Calculated properties

clean Ge(100)-p(2×2) buckled-dimer surface after addition of 0.8 O atoms per nm², recoil ejection of O from the surface, kick along the outward normal to the O atom, which has 2 O-Ge bonds to the surface and is outermost, 1.28 nm² cell at 0 K, one trajectory after a recoil of 7.036 eV by r2SCAN molecular dynamics -> magnetic moment from the spin density inside the O's atomic spheres at a simulation time of 5.98 fs 0.00 μ_B, magnetic moment from the spin density inside the O's atomic spheres at a simulation time of 12.84 fs 0.00 μ_B, magnetic moment from the spin density inside the O's atomic spheres at a simulation time of 20.2 fs 0.58 μ_B, magnetic moment from the spin density inside the O's atomic spheres at a simulation time of 32.3 fs 1.25 μ_B, magnetic moment from the spin density inside the O's atomic spheres at a simulation time of 47.17 fs 1.37 μ_B, magnetic moment from the spin density inside the O's atomic spheres at a simulation time of 64.37 fs 1.40 μ_B
clean (110) face of rutile TiO$_{2}$, recoil ejection of O from the surface, kick along the outward normal to the O atom, which has 3 O-Ti bonds to the surface and lies 1.11 Å below the highest atom, 1.15 nm² cell at 0 K, one trajectory after a recoil of 11.02 eV by r2SCAN molecular dynamics -> magnetic moment from the spin density inside the O's atomic spheres at a simulation time of 4.73 fs 0.00 μ_B, magnetic moment from the spin density inside the O's atomic spheres at a simulation time of 9.81 fs 0.00 μ_B, magnetic moment from the spin density inside the O's atomic spheres at a simulation time of 14.77 fs 0.00 μ_B, magnetic moment from the spin density inside the O's atomic spheres at a simulation time of 22.36 fs 0.79 μ_B, magnetic moment from the spin density inside the O's atomic spheres at a simulation time of 31.95 fs 1.04 μ_B, magnetic moment from the spin density inside the O's atomic spheres at a simulation time of 43.61 fs 1.26 μ_B